- Y4Sb3Bi (space group Cmmm): DFT-LDA (remark: doubtful: it includes the strain energy of another functional's geometry) energy relative to the ordered I4/mmm structure -1.141 meV per atom
- Yb4SiSe3 (space group Cmmm): HSE06 hybrid DFT (remark: doubtful: it includes the strain energy of another functional's geometry) energy relative to the ordered I4/mmm structure -12.70 meV per atom
- Ta2NbW5 (space group Amm2): rev-vdW-DF2 (remark: doubtful: it includes the strain energy of another functional's geometry) energy relative to the ordered I4/mmm structure 3.381 meV per atom
- Au6InGe (space group Cmmm): DFT-LDA (remark: doubtful: it includes the strain energy of another functional's geometry) energy relative to the ordered I4/mmm structure 5.425 meV per atom
- Au2Cu (space group Cmmm): RPA@r2SCAN energy relative to the ordered I4/mmm structure 19.95 meV per atom
- Nb6MoPd (space group Cmmm): vdW-DF-cx (remark: doubtful: it includes the strain energy of another functional's geometry) energy relative to the ordered I4/mmm structure -29.47 meV per atom
- TaW2Mo5 (space group P42/mmc): HSE06 hybrid DFT (remark: doubtful: it includes the strain energy of another functional's geometry) energy relative to the ordered I4/mmm structure -0.096 meV per atom
- Nb6MoRu (space group Cmmm): vdW-DF-cx (remark: doubtful: it includes the strain energy of another functional's geometry) energy relative to the ordered I4/mmm structure 0.106 meV per atom
- ordered In0.25Al0.75As (space group Pmmm): r2SCAN meta-GGA (remark: doubtful: it includes the strain energy of another functional's geometry) energy relative to the ordered I4/mmm structure -9.131 meV per atom
- TiNbRh6In4 (space group Pmmm): SevenNet-l3i5 (machine-learned potential) energy relative to the ordered I4/mmm structure -1.272 meV per atom
- Sc2TiN3 (space group Cmcm): HSE06 hybrid DFT (remark: doubtful: it includes the strain energy of another functional's geometry) energy relative to the ordered I4/mmm structure 1.224 meV per atom
- CoNiAu2Sn8 (space group Cmmm): MACE-MPA-0 (machine-learned potential) energy relative to the ordered I4/mmm structure 0.930 meV per atom
- PtRhNiAl3 (space group Pmmm): HSE06 hybrid DFT (remark: doubtful: it includes the strain energy of another functional's geometry) energy relative to the ordered I4/mmm structure 3.468 meV per atom
- Sr6ZnAl (space group Cmmm): MACE-MPA-0 (machine-learned potential) energy relative to the ordered I4/mmm structure 4.361 meV per atom
- AgBiSb2Te4 (space group Pmmm): HSE06 hybrid DFT (remark: doubtful: it includes the strain energy of another functional's geometry) energy relative to the ordered I4/mmm structure -3.166 meV per atom
- Sc4SbTe3 (space group P2/c): HSE06 hybrid DFT (remark: doubtful: it includes the strain energy of another functional's geometry) energy relative to the ordered I4/mmm structure 0.519 meV per atom
- Sc4BiSe3 (space group Pmmm): HSE06 hybrid DFT (remark: doubtful: it includes the strain energy of another functional's geometry) energy relative to the ordered I4/mmm structure -11.32 meV per atom
- MoRu4Al3 (space group Cmmm), ordered, space group Cmmm, 33% unlike pairs: RPA@r2SCAN energy relative to the ordered I4/mmm structure 9.996 meV per atom
- TiRu4Al3 (space group Cmcm): BEEF-vdW (remark: doubtful: it includes the strain energy of another functional's geometry) energy relative to the ordered I4/mmm structure 2.177 meV per atom
- Ca4Zn2N2BiSb (space group P4/mmm), ordered, space group P4/mmm, 0% unlike pairs: PET-OMAD-S (machine-learned potential) energy relative to the ordered I4/mmm structure -1.263 meV per atom
- Li3UO4 (space group P2/c): PBEsol0 (remark: doubtful: it includes the strain energy of another functional's geometry) energy relative to the ordered I4/mmm structure 62.58 meV per atom
- NbW5Mo2 (space group P4/mmm): MS-B86bl (remark: doubtful: it includes the strain energy of another functional's geometry) energy relative to the ordered I4/mmm structure 1.286 meV per atom
- ordered Ta3W0.5Mo0.5 (space group Cmmm): MACE-MPA-0 (machine-learned potential) energy relative to the ordered I4/mmm structure -1.800 meV per atom